Computed values

r²SCAN predicts that GdY₃(PO₄)₄ [Cm, #8] has a calculated band gap of 5.20 eV. r²SCAN predicts that Y₃Ni₂Sn₂ [Immm, #71] has a V/N of 23.4 Å³/atom. r²SCAN gives SrAl₄Sb₂O₁₂ [I4/m, #87] a stiffness matrix element C11 of 201 GPa, a stiffness matrix element C12 of 150 GPa, a stiffness matrix element C13 of 88.4 GPa, a stiffness matrix element C33 of 392 GPa, a stiffness matrix element C44 of 98.0 GPa and a stiffness matrix element C66 of 71.6 GPa. r²SCAN gives La₃SnO₆ [R3̄, #148] a Pugh's ratio B/G of 3.05, a v_l of 5.28 km/s, a shear sound velocity of 2.52 km/s, an average sound velocity of 2.84 km/s, a Debye temperature θ_D of 325 K and a minimal lattice thermal conductivity (k_min) of 0.85 W m-1 K-1. r²SCAN+rVV10 predicts that C16H20Cl2FeMnN6O2 [P-1] has a V_zz at the O nucleus of -12.4 ×10²¹ V/m², a η_Q(O) of 0.82, a magnitude of C_Q(O) of 7.65 MHz, a position of the highest-frequency peak in the oxygen NQR spectrum of 2.08 MHz, a V_zz at the Cl nucleus of 4.96 ×10²¹ V/m² and a η_Q(Cl) of 0.41. r²SCAN+U predicts that K₂Co(SeO₄)₂·2H₂O [P1̄, #2] has a Se 4p electron count per atom (filled states) of 1.4, a barycentre of the filled part of the Se 4p band referenced to the valence band edge E_v of -5.83 eV, an O 2p electron count per atom (filled states) of 5.0 and a barycentre of the filled part of the O 2p band referenced to the valence band edge E_v of -3.08 eV. r²SCAN+rVV10 predicts that SnBSe₃ [P1, #1] has a Pugh's ratio B/G of 1.83, a v_l of 2.89 km/s, a shear sound velocity of 1.62 km/s, an average sound velocity of 1.81 km/s, a Debye temperature θ_D of 185 K and a minimal lattice thermal conductivity (k_min) of 0.40 W m-1 K-1. r²SCAN+U gives half-doped lanthanum strontium manganite (SrLaMn₂O₆) [Imm2, #44] an average Sr Bader charge of 1.62 e, an average La Bader charge of 2.17 e, an average Mn Bader charge of 1.91 e and an average O Bader charge of -1.27 e.